Computed values

| formula | symmetry | theory | net spin moment [μB/atom] |
|---|---|---|---|
| chalcopyrite MgGeP2 | - | r2SCAN+rVV10 | 0.00 |
| Rh-Cd-Pb compound RhCd2Pb | Fm-3m | DFT (r2SCAN) | 0.00 |
| strontium bismuth oxide SrBi2O4 | C2/m | r2SCAN+rVV10 | 0.00 |
| Rb-Au-Al compound RbAu3Al4 | P4/mmm | DFT (r2SCAN) | 0.00 |
| Pb2YSbO6 | C2/c | DFT (r2SCAN) | 0.00 |
| magnesium aluminum tin arsenide MgAl2SnAs4 | I-42m | HSEsol | 0.00 |
| Y-Ni-Al compound Y2Ni2Al | Immm | DFT (r2SCAN) | 0.00 |
| strontium gallium germanide SrGaGe | P63/mmc | r2SCAN+rVV10 | 0.00 |
| BaBPO5 | P3221 | DFT (r2SCAN) | 0.00 |
| hafnium bismuth hydride HfBiH | P-6m2 | optB86b-vdW | 0.00 |
| Ca-Mg-Bi compound CaMg2Bi2 | P-3m1 | hybrid DFT (HSE06) | 0.00 |
| LaGeSi | Imma | DFT (r2SCAN) | 0.00 |